Computed values

GGA-PBEsol gives tetragonal In3AlMn4 (I4/mmm) a bulk modulus of 113 GPa.

PET-OMAD-S (machine-learned potential) gives trigonal WTa2TiN4 (P3m1) a bulk modulus of 308 GPa.

EAM (force field) predicts that rhombohedral AlPtMo3Ti3 (R3) has a bulk modulus of 163 GPa.

EAM (force field) predicts that tetragonal Mo5W3 (P-4m2) has a bulk modulus of 298 GPa.

PET-OMAD-S (machine-learned potential) gives orthorhombic GeSi5C6 (Pmm2) a bulk modulus of 207 GPa.

PET-OMat-S (machine-learned potential) gives rhombohedral IrAuS2 (R-3m) a bulk modulus of 113 GPa.

PET-OMat-S (machine-learned potential) gives LiYPdSn (F-43m) a bulk modulus of 81 GPa.

MACE-MPA-0+D3(BJ) (machine-learned potential) gives hexagonal NbKS2 (P-6m2) a bulk modulus of 91 GPa.

PET-OMat-S (machine-learned potential) predicts that trigonal AlIn5Sb3As3 (P3m1) has a bulk modulus of 42 GPa.

HSE gives tetragonal Cu2ZrTi (P4mm) a bulk modulus of 126 GPa.

HSE predicts that orthorhombic CuPdLa2 (Amm2) has a bulk modulus of 54 GPa.

GGA-PBEsol predicts that MgCdO2 (I-42d) has a bulk modulus of 113 GPa.

GGA-PBEsol gives trigonal GaIn5P4As2 (P3m1) a bulk modulus of 64 GPa.

PET-MAD-S 1.6+D3(BJ) (machine-learned potential) predicts that tetragonal Li5PS (P4/mmm) has a bulk modulus of 43 GPa.

MACE-MPA-0 (machine-learned potential) gives Sr3Sc4O9 (R3) a bulk modulus of 121 GPa.

HSE predicts that tetragonal Sr4SbAs (P4/mmm) has a bulk modulus of 32 GPa.

r²SCAN predicts that TaSiC2 (P63mc) has a bulk modulus of 209 GPa.

MACE-MPA-0 (machine-learned potential) predicts that tetragonal AlIr2Mo (P4/mmm) has a bulk modulus of 306 GPa.

PET-OMat-S (machine-learned potential) predicts that tetragonal AgNiTi (I4mm) has a bulk modulus of 132 GPa.

PET-MAD-S 1.6 (machine-learned potential) predicts that monoclinic Al6SbAsTe4 (C2/m) has a bulk modulus of 65 GPa.

SevenNet-0 (machine-learned potential) gives Sr2CuGe (R3m) a bulk modulus of 14 GPa.

MACE-MPA-0+D3(BJ) (machine-learned potential) gives Mg2Zn3Se3Te2 (R3m) a bulk modulus of 50 GPa.

GGA-PBEsol gives TiTe4 (P4/mcc) a bulk modulus of 37 GPa.

PBE0 predicts that Fr2PIBr4 (I4mm) has a bulk modulus of 8 GPa.